Simulation summary

With r²SCAN, we obtain for AgSe [Fm-3m] an E_form of -0.06 eV/atom.
With r2SCAN+rVV10, we obtain for AuCuI2 [Cmme] a ρ of 7.37 g/cm^3, a decomposition energy ΔEd (compound minus competing phases) of 44 meV atom⁻¹ and an energy of cohesion of 2.81 eV/atom.
Calculations on strontium hexafluorophosphate [P-4m2] with r2SCAN+rVV10 yield an E_form of -3.15 eV/atom.
With r²SCAN, we obtain for V2Si2O9 [Cm] a decomposition energy ΔEd (compound minus competing phases) of 50 meV atom⁻¹.
With r2SCAN+U, we obtain for ZnCrO4 [I-4] a magnetization M of 0.00 μB per atom.
Calculations on TiZnSb2O6 [R3] with r2SCAN+rVV10 yield a V/N of 15.0 Å³ per atom.
With HSE06+D3, we obtain for TaZn2N3 [Cmc21] a V/N of 12.3 Å³ per atom.
Calculations on SnTcW2 [Fm-3m] with r2SCAN+rVV10 yield an E_form of 0.62 eV/atom.
Calculations on Bi8Sm3LaO18 [P2] with r²SCAN yield a ρ of 8.02 g/cm^3 and a decomposition energy ΔEd (compound minus competing phases) of 28 meV atom⁻¹.
Calculations on Ru2LaB2 [Fddd] with GGA-PBE yield a V/N of 15.2 Å³ per atom.
With HSE, we obtain for Zn3Tl2Se2S2 [P-4m2] a calculated VBM–CBM gap of 1.15 eV.
With VASP (PBEsol), we obtain for zinc-doped InAs containing 47 mol% GaAs, with a dopant concentration of 10^16.1 cm⁻³, after growth in 10^−1 bar of hydrogen at 900 °C and anion share 0.2 followed by annealing at 400 °C a log₁₀ of the valence-band hole concentration in cm⁻³ of 18.05, an acceptor transition level relative to the VBM of 0.0181 eV, a log10 of the solubility limit in cm⁻³ of 20.52 and a chemical-potential supersaturation of -1.46 eV.